Calculated properties

| crystal | space group | theory | result | experimental value |
|---|---|---|---|---|
| BaAgBi | P6_3/mmc | DFT-r2SCAN | volumetric mass density 7.50 g/cm³; energy above the lowest-energy combination of other phases -69 meV/atom; cohesive energy 3.19 eV/atom; DOS at the Fermi level 0.00 per eV per atom | - |
| DyCuS2 | Pnma | DFT-r2SCAN | volumetric mass density 5.84 g/cm³; energy above the lowest-energy combination of other phases -9 meV/atom | - |
| InAlS3 | Pnma | r2SCAN+rVV10 | volumetric mass density 3.46 g/cm³; cohesive energy 4.13 eV/atom | - |
| AcPdBiSb | P4/nmm | DFT-r2SCAN | volumetric mass density 9.55 g/cm³; energy above the lowest-energy combination of other phases 25 meV/atom; cohesive energy 4.03 eV/atom; DOS at the Fermi level 0.56 per eV per atom | - |
| KLaPtO4 | P-42_1m | DFT-r2SCAN | volumetric mass density 6.97 g/cm³; energy above the lowest-energy combination of other phases 111 meV/atom; cohesive energy 5.03 eV/atom; DOS at the Fermi level 0.08 per eV per atom | - |
| Mg2RhAu | P4/mmm | DFT (LDA) | volumetric mass density 9.54 g/cm³; DOS at the Fermi level 0.26 per eV per atom | - |
| Zr3Ga5 | Cmcm | DFT-r2SCAN | volumetric mass density 7.28 g/cm³; energy above the lowest-energy combination of other phases -4 meV/atom; cohesive energy 4.58 eV/atom; DOS at the Fermi level 0.34 per eV per atom | - |
| La2N | R-3m | DFT-r2SCAN | volumetric mass density 6.07 g/cm³; cohesive energy 5.23 eV/atom; DOS at the Fermi level 0.479 per eV per atom | - |
| C11H9O10 | R-3 | DFT-r2SCAN | volumetric mass density 1.29 g/cm³; energy above the lowest-energy combination of other phases 104 meV/atom; cohesive energy 5.18 eV/atom | - |
| NdNiRuSbAs | P4/nmm | DFT-r2SCAN | volumetric mass density 8.83 g/cm³; energy above the lowest-energy combination of other phases 49 meV/atom; DOS at the Fermi level 0.61 per eV per atom | - |
| chalcopyrite BeCN2 | - | DFT-r2SCAN | volumetric mass density 3.34 g/cm³; cohesive energy 5.71 eV/atom | - |
| antiperovskite La3SnC | - | DFT-r2SCAN | volumetric mass density 6.37 g/cm³; energy above the lowest-energy combination of other phases -26 meV/atom; cohesive energy 5.14 eV/atom; DOS at the Fermi level 0.48 per eV per atom | - |
| TiTc4OsN2 | P-6m2 | DFT-r2SCAN | volumetric mass density 11.51 g/cm³; energy above the lowest-energy combination of other phases 88 meV/atom; cohesive energy 6.45 eV/atom; DOS at the Fermi level 0.57 per eV per atom | - |
| petříčekite (copper diselenide) | - | DFT-r2SCAN | volumetric mass density 6.27 g/cm³; cohesive energy 3.12 eV/atom; DOS at the Fermi level 0.47 per eV per atom | - |
| AuPo | C2/m | r2SCAN+rVV10 | volumetric mass density 12.33 g/cm³; cohesive energy 3.11 eV/atom; DOS at the Fermi level 0.282 per eV per atom | - |
| LiBeP | P4/nmm | DFT-r2SCAN | volumetric mass density 1.99 g/cm³; energy above the lowest-energy combination of other phases -127 meV/atom; cohesive energy 3.59 eV/atom | density = 1.98 g/cm³ (anti-PbFCl type) |